AlMe3 adsorbed on α-quartz SiO2(0001) with 9.7 geminal silanols per nm², coverage 0.70 per nm², intact
functional: r²SCAN+rVV10
min. d(Al–O), adsorbate Al to surface O: 2.00 angstrom
maximum change in Al–C bond length upon adsorption: 0.050 angstrom